Computed values

Task: estimate the r2SCAN meta-GGA result for Ho6Co2Ga (space group Immm) (remark: metallic, and in good metals electrons carry most of the heat).
Answer: bulk over shear modulus 1.83, longitudinal sound speed 3.31 km/s, transverse sound speed 1.86 km/s, mean sound speed 2.07 km/s, Debye temperature 215 K and minimum lattice thermal conductivity 0.47 W/(m K)